Formula & Symmetry & Case & Theory & Result \\
\hline
10H-ZnS & - & +1.5% strain applied along the [11-20] axis & DFT-PBEsol & strain energy per atom 1.118 meV atom⁻¹; applied uniaxial stress (σ > 0 for tension) 1.433 GPa \\
Cu$_{2}$H$_{2}$OS & #6 & -0.8% equibiaxial strain in (001) & MACE-MPA-0 (machine-learned potential) & strain energy per atom 0.239 meV atom⁻¹; mean in-plane stress σ$_{∥}$ (positive = tensile) -0.383 GPa \\